{"formula": "monoclinic Na2Ni3", "sg": "C2/m, #12", "xc": "DFT-r2SCAN", "remark": "doubtful", "atomic volume [Å^3/atom]": 17.1}
{"formula": "Ba2TcH7", "sg": "Cm", "case": "+6.75% shear strain between [001] and [010]", "xc": "DFT-HSE06", "remark": "doubtful: the cell may not be fully relaxed", "lowest ω_opt(Γ) (< 0 if imaginary) [cm^-1]": 56.76}
{"formula": "tetragonal Ti3Ru2Ir", "sg": "P4/mmm, #123", "xc": "DFT-PBEsol", "elastic constant C33 [GPa]": 399.5, "elastic constant C44 [GPa]": 95.46, "direction-averaged ωp [eV]": 4.221, "in-plane Drude plasma frequency [eV]": 4.582, "Drude plasma energy ħω_p along the c axis [eV]": 3.385, "product of resistivity and electron mean free path, averaged over directions [10⁻¹⁶ Ω m²]": 12.49}
{"formula": "tetragonal NiZnGa", "sg": "P42/mmc, #131", "xc": "DFT-PBEsol", "electronic DOS in a window of about ±0.2 eV centered on the Fermi energy [states/eV per atom]": 0.387, "modulus of rigidity (Hill average) [GPa]": 56.87, "Young's modulus E in the Hill approximation [GPa]": 147.4, "elastic constant C11 [GPa]": 224.3, "elastic constant C12 [GPa]": 29.04, "elastic constant C13 [GPa]": 84.25}
{"formula": "monoclinic ordered Sc0.25In0.5Al0.25N", "sg": "P2/m, #10", "xc": "DFT-r2SCAN", "E_form [eV/atom]": -0.77}
{"formula": "In4Al2NAs5", "sg": "Pm", "xc": "MACE-MPA-0 (machine-learned potential)", "bulk modulus B0 [GPa]": 65}
{"formula": "hexagonal YCu2Ga3", "sg": "P6/mmm, #191", "xc": "HSEsol", "calculated energy gap [eV]": 0.00}
{"formula": "hexagonal LiLa2C3O9F", "sg": "P-6m2, #187", "xc": "DFT-HSE06", "calculated energy gap [eV]": 5.88}
{"formula": "tetragonal Pd3Au", "sg": "I4/mmm, #139", "xc": "EAM (force field)", "remark": "without LO-TO splitting", "top zone-centre optical mode [cm^-1]": 190}
{"formula": "tetragonal ordered CdGe0.5Si0.5Bi2", "sg": "I-4, #82", "xc": "DFT-PBEsol", "E_form [eV/atom]": 0.22}
{"formula": "monoclinic NiCuAg2", "sg": "C2/m, #12", "xc": "DFT (LDA)", "calculated energy gap [eV]": 0.00}
{"formula": "hexagonal Mg3RuGa3Ge2", "sg": "P-62m, #189", "xc": "MACE-MPA-0 (machine-learned potential)", "modulus of rigidity (Hill average) [GPa]": 19.65, "Young's modulus E in the Hill approximation [GPa]": 53.42, "elastic constant C11 [GPa]": 80.61, "elastic constant C12 [GPa]": 56.09, "elastic constant C13 [GPa]": 54.08, "elastic constant C33 [GPa]": 79.51}
{"formula": "monoclinic SnH4", "sg": "C2/c, #15", "case": "under an applied pressure of 2 GPa", "xc": "PET-OMat-S+D3(BJ) (machine-learned potential)", "atomic volume [Å^3/atom]": 11.6}
{"formula": "monoclinic ordered Mg0.25Zn0.75Se0.5S0.25Te0.25", "sg": "Cm, #8", "xc": "mTASK", "electron effective mass [m₀]": 0.22}
{"formula": "orthorhombic Li4CuNBrCl", "sg": "Imm2, #44", "xc": "DFT-r2SCAN", "a-axis length [Å]": 3.648, "lattice parameter b [Å]": 6.119, "c lattice constant [Å]": 11.74, "theoretical density [g/cm^3]": 2.795, "mean nearest-neighbour (NN) spacing [Å]": 2.097, "d_min(Li–first shell) [Å]": 1.975}
{"formula": "rhombohedral LiNa2BiCl6", "sg": "R3, #146", "xc": "SevenNet-0+D3(BJ) (machine-learned potential)", "bulk modulus B0 [GPa]": 25}